First-principles data

compound  symmetry  theory  result  measured
NiMo2O6  P42/mnm  r2SCAN+U  volume 11.0 Å³ per atom  -
hexagonal WO₂  P6₃/mmc, no. 194  r2SCAN+rVV10  density 10.55 g/cm³; energy above competing phases 55 meV/atom; cohesive energy 6.79 eV/atom  WO2 (P21/c): density = 11.05 g/cm³, cohesive energy = 6.63 eV per atom (atomization enthalpy at 298 K, from measured heats, thermochemical cycle)